First-principles data

Within DFT-LDA, rhombohedral GeSb2S2Te2 [R3m] ((0001) biaxial strain, ε = +3%) is found to have a volume of 26.0 Å³/atom.